Nb2Ta13 (P42/mnm, tetragonal), (211) surface plane
functional: DFT-PBEsol
surface formation energy: 2.88 J m-2

alpha-PbO2-type germanium(IV) oxide (Pbcn, orthorhombic), (021) surface plane
functional: DFT-PBEsol
surface formation energy: 1.20 J m-2

MgAu2O4 (C2221), (111) surface
functional: DFT-r2SCAN
remark: may be polar
surface formation energy: 1.42 J m-2

Al5Zr2Si (C2/m, monoclinic), (31-2) surface plane
functional: DFT-r2SCAN
surface formation energy: 1.55 J m-2